First-principles data

H2 adsorbed on Mo(321) precovered with 7.2 Br per nm², 1.11 nm² cell by RPBE//rev-vdW-DF2 (remark: the same calculation in rev-vdW-DF2 missed its lab check on clean surfaces; it may split as it lands) → change in adsorption energy from the clean surface (positive if weaker) 0.33 eV
SiH3SiHSiH3 adsorbed on Si-terminated Mo3Si(110) precovered with 14.8 F per nm², 1.35 nm² cell by r2SCAN+rVV10//rev-vdW-DF2 (remark: the same calculation in rev-vdW-DF2 missed its lab check on clean surfaces; the surface itself rearranges; the layer rearranges into a lower form than its reference; an adsorbate has partly split; may include a further rebuilding of the surface) → change in adsorption energy from the clean surface (positive if weaker) 2.22 eV
adsorbed CH₃O on Ru(101̄5) bearing 1.2 preadsorbed 2,4-dimethylpentadienyl (dmpd) groups per nm², 1.69 nm² cell, dmpd: 2,4-dimethylpentadienyl by optB88-vdW//rev-vdW-DF2 (remark: the same calculation in rev-vdW-DF2 missed its lab check on clean surfaces; the clean surface's cell may differ in width) → change in adsorption energy from the clean surface (positive if weaker) 0.10 eV
BH2 adsorbed on Ir(211) precovered with 12.8 F per nm², 1.09 nm² cell by r2SCAN+rVV10//rev-vdW-DF2 (remark: the same calculation in rev-vdW-DF2 missed its lab check on clean surfaces; a bond is so stretched that an adsorbate may be little more than its pieces; the layer rearranges into a higher form than its reference, and a lower one may exist; an adsorbed state may be short-lived) → change in adsorption energy from the clean surface (positive if weaker) 0.42 eV
Al(CH₃)₂Cl on Al-terminated Al₃Ta(110) with 8.6 preadsorbed CH₃O per nm², 1.4 nm² of surface per periodic cell by optB88-vdW//rev-vdW-DF2 (remark: the same calculation in rev-vdW-DF2 missed its lab check on clean surfaces; an adsorbed state may be short-lived; the layer has a lower arrangement that the search missed; it binds differently on the clean surface) → change in adsorption energy from the clean surface (positive if weaker) 0.85 eV
Rh(Me-amd)(CO)2 adsorbed on Rh(111) precovered with 7.6 CO per nm², 1.57 nm² cell, Me-amd: N,N'-dimethylacetamidinate by RPBE//rev-vdW-DF2 (remark: the same calculation in rev-vdW-DF2 missed its lab check on clean surfaces; a ligand is bound by another atom than usual) → change in adsorption energy from the clean surface (positive if weaker) 2.45 eV
Ru(CO)4 adsorbed on Al-terminated RuAl(100) precovered with 7.4 CO per nm², 1.07 nm² cell by optB88-vdW//rev-vdW-DF2 (remark: the same calculation in rev-vdW-DF2 missed its lab check on clean surfaces; an adsorbed state may be short-lived; it may split as it lands) → change in adsorption energy from the clean surface (positive if weaker) 0.58 eV
SiHCl₂/CoSi₂(111) (Si-terminated) with 3.4 EtCp/nm² preadsorbed, 1.49 nm² of surface per periodic cell by r2SCAN+rVV10//rev-vdW-DF2 (remark: the same calculation in rev-vdW-DF2 missed its lab check on clean surfaces; the layer has a lower arrangement that the search missed; the clean surface's cell may differ in width) → change in adsorption energy from the clean surface (positive if weaker) 0.34 eV
SiH₃SiHSiH₃ on NbSi₂(101̄2) with Si termination and an F precoverage of 16.3 per nm², 1.53 nm² of surface per periodic cell by r2SCAN+rVV10//rev-vdW-DF2 (remark: the same calculation in rev-vdW-DF2 missed its lab check on clean surfaces; the surface itself rearranges; the layer rearranges into a lower form than its reference; an adsorbed state may be short-lived; the layer has a lower arrangement that the search missed; may include a further rebuilding of the surface) → change in adsorption energy from the clean surface (positive if weaker) 1.46 eV
Ni(dmap)2 adsorbed on Ni/Si-terminated NiSi(111) precovered with 3.9 I per nm², 1.54 nm² cell, dmap: 1-dimethylamino-2-propoxide by RPBE//rev-vdW-DF2 (remark: the same calculation in rev-vdW-DF2 missed its lab check on clean surfaces; an adsorbed state may be short-lived) → change in adsorption energy from the clean surface (positive if weaker) 1.69 eV
SiHCl₃ adsorbed on a silicon-terminated C54 TiSi₂(111) surface already carrying 4.4 CH₃CH(CH₃)O per square nanometer, 1.36 nm² of surface per periodic cell by r2SCAN+rVV10//rev-vdW-DF2 (remark: the same calculation in rev-vdW-DF2 missed its lab check on clean surfaces; the surface itself rearranges; the layer rearranges into a lower form than its reference; a pose with a barely broken bond is lower; an adsorbed state may be short-lived; the search may have missed a lower arrangement of the layer) → change in adsorption energy from the clean surface (positive if weaker) 0.08 eV
Al(CH3CH(CH2)CH3)3 adsorbed on Al/Sc-terminated Al3Sc(111) precovered with 3.4 N(CH3)2 per nm², 2.03 nm² of surface per periodic cell by optB88-vdW//rev-vdW-DF2 (remark: the same calculation in rev-vdW-DF2 missed its lab check on clean surfaces; it binds differently on the clean surface) → change in adsorption energy from the clean surface (positive if weaker) 0.95 eV